With PET-OMat-S (machine-learned potential), we obtain for the GdFe<sub>2</sub>B<sub>2</sub> (100) surface (I4/mmm) (7.2-Å-thick slab) a surface energy σ of 2.29 J/m².
With r2SCAN, we obtain for a neutral vacancy on the Sr sublattice in SrCuMnSe<sub>3</sub> (P2<sub>1</sub>/m) (24-atom supercell) an average outward displacement of the defect's nearest neighbors of 0.026 Å and a maximum host-atom displacement of 0.128 Å.
With PET-OMat-S (machine-learned potential), we obtain for a neutral Sr self-interstitial in Sr<sub>3</sub>Mg<sub>4</sub>Y (P4/mmm) (32-atom supercell, elemental reference states) a formation energy of 2.32 eV.
Calculations on a neutral vacancy on the P sublattice in In<sub>4</sub>N<sub>3</sub>P (P3m1) (32-atom supercell) with PBEsol yield a DOS within ~0.4 eV of E<sub>F</sub> of 0.119 states/eV per atom.
With r2SCAN, we obtain for the (110) surface of Pt5Pd (P4/mmm) (7.8 Å film) a surface energy σ of 1.98 J/m².
With rSCAN, we obtain for La<sub>2</sub>NiN<sub>2</sub> (Fmmm) a theoretical bandgap energy of 0.00 eV.
With PET-OMat-S (machine-learned potential), we obtain for the Cu<sub>2</sub>CdSiS<sub>3</sub>Se (010) surface (Cm) (7.7-Å-thick slab) a surface energy σ of 0.43 J/m².
Calculations on Mo<sub>2</sub>SSe<sub>2</sub>Te (Cm) with r2SCAN+rVV10 yield a direction-averaged hole mass m<sub>h</sub> (harmonic mean) of 1.219 m₀.
Calculations on AgAuCu<sub>4</sub>Ga<sub>2</sub>Te<sub>8</sub> (Imm2) with HSE06 yield a DOS within ~0.4 eV of E<sub>F</sub> of 0.372 states/eV per atom and an energy of mixing ΔE<sub>mix</sub> (reference states: AuCu<sub>2</sub>GaTe<sub>4</sub> and AgCu<sub>2</sub>GaTe<sub>4</sub>, both in space group Amm2) of -0.566 meV atom⁻¹.
Calculations on the Cu<sub>2</sub>GeS<sub>2</sub>Se (010) surface (Imm2) (5.6-Å-thick slab) with HISS yield a CBM depth below vacuum of 4.49 eV.
With LDA, we obtain for neutral H at an interstitial site in Zr<sub>5</sub>Ag (P4/mmm) (24-atom supercell) a DOS within ~0.4 eV of E<sub>F</sub> of 1.073 states/eV per atom.
Calculations on La4AsPTe2 (Pmm2) with HSE03 yield a longitudinal wave velocity of the polycrystalline aggregate of 4.282 km/s, a transverse elastic wave velocity in the polycrystal of 2.429 km/s and a Debye temperature from elastic wave velocities of 255.5 K.
With MACE-MPA-0 (machine-learned potential), we obtain for Y4InGa3Al8 (I4/mmm) a shear modulus (VRH average) of 48.53 GPa, a Young's modulus E in the Hill approximation of 116.8 GPa, a highest Gamma-point phonon wavenumber of the calculated cell of 265.3 cm-1, an energy of mixing ΔE<sub>mix</sub> (reference states: YGaAl<sub>2</sub> and YInAl<sub>2</sub>, both in space group P4/mmm) of 3.609 meV atom⁻¹, a ν<sub>VRH</sub> of 0.204 and a longitudinal wave velocity of the polycrystalline aggregate of 5.281 km/s.
Calculations on the (010) surface of Nb3V5 (Cmmm) (11.1 Å film) with HSE06 yield a theoretical bandgap energy of 0.00 eV.
Calculations on the Fr<sub>2</sub>AgAuCl<sub>6</sub> (100) surface (I4/mmm) (3.6-Å-thick slab) with HSE06 yield a surface energy σ of 0.10 J/m².
Calculations on Zn<sub>2</sub>Hg<sub>2</sub>TeSe<sub>3</sub> (Cm) with HISS yield a theoretical bandgap energy of 0.28 eV.
With LDA, we obtain for Mo-site Ca in molybdenum diarsenide (C2/m) (substitution level 1/12) a DOS within ~0.4 eV of E<sub>F</sub> of 0.409 states/eV per atom.
Calculations on orthorhombic W2VReS8 (Pmm2, no. 25) with r2SCAN+D3(BJ) yield a unit-cell edge length a of 3.140 Å, a b-axis lattice constant of 12.33 Å and a lattice parameter c of 5.448 Å.
Calculations on Al-site Pb (site 3 of 3) in NbRu<sub>6</sub>Al<sub>5</sub> (C2/m) (substitution level 1/10) with HSEsol yield a DOS within ~0.4 eV of E<sub>F</sub> of 0.379 states/eV per atom.
With SCAN, we obtain for a neutral vacancy on the Ta sublattice in TaNbSi<sub>2</sub>P<sub>2</sub> (P4mm) (24-atom supercell, elemental reference states) (remark: doubtful: it includes the strain energy of another functional's geometry) a formation energy of 4.26 eV.
Calculations on BaSr<sub>2</sub>Zn<sub>3</sub>O<sub>6</sub> (C2) with r2SCAN yield a volume per atom of 15.7 Å3/atom.
With HSE06, we obtain for a Br substitutional on O (site 3 of 3) in Ba2LaRuO6 (P-1) (1 in 18) (remark: not the ground state) a theoretical energy gap between occupied and unoccupied states of 1.330 eV, a net magnetic moment of the simulation cell (spin only) of 8 μB and a largest local magnetic moment (spin contribution) of 1.878 μB.
With MS0, we obtain for the (100) surface of CaMgGa2Al (I-4m2) (8.5 Å film) a work function of 3.75 eV.
Calculations on the half-Heusler HfRhAs (110) surface (12.7-Å-thick slab) with PET-MAD-S 1.6 (machine-learned potential) yield a surface energy σ of 1.89 J/m².
With r2SCAN, we obtain for Cr<sub>8</sub>Co (I4/mmm) (remark: doubtful) a ΔE<sub>f</sub> of 0.29 eV per atom.
Calculations on a neutral Rh vacancy (site 2 of 5) in WRh5 (Amm2) (36-atom cell, W-rich) with HSE06 (remark: doubtful: it includes the strain energy of another functional's geometry) yield a formation energy of 1.94 eV.
Calculations on a neutral Ta-on-Fe antisite (site 3 of 3) in HfTaFe4 (P-3m1) (36-atom cell) with PBEsol (remark: doubtful) yield a DOS within ~0.4 eV of E<sub>F</sub> of 1.198 states/eV per atom, a spin polarisation near the Fermi level of -9.45 %, a net magnetic moment of the simulation cell (spin only) of 18.24 μB and a largest local magnetic moment (spin contribution) of 1.245 μB.
Calculations on a neutral vacancy on the Al sublattice (site 5 of 5) in Ti<sub>3</sub>Ru<sub>8</sub>Al<sub>5</sub> (I4mm) (32-atom supercell) with r2SCAN+rVV10 yield a DOS within ~0.4 eV of E<sub>F</sub> of 0.747 states/eV per atom.
With r2SCAN-L, we obtain for WInO<sub>4</sub> (P2<sub>1</sub>/c) a DOS within ~0.4 eV of E<sub>F</sub> of 0.415 states/eV per atom.
Calculations on Cs<sub>2</sub>HgF<sub>6</sub> (Fm-3m) with SevenNet-0 (machine-learned potential) yield a volume per atom of 23.2 Å3/atom.
Calculations on NbTi<sub>2</sub>Te<sub>6</sub> (C2/m) with SevenNet-0 (machine-learned potential) (remark: doubtful: it includes the strain energy of another functional's geometry) yield a ΔE<sub>f</sub> of -0.65 eV per atom.
Calculations on a neutral vacancy on the Rb sublattice (6-fold site) in Rb<sub>4</sub>CaBr<sub>6</sub> (R-3c) (44-atom supercell) with LDA yield a net magnetic moment of the simulation cell (spin only) of 0.906 μB and a largest local magnetic moment (spin contribution) of 0.090 μB.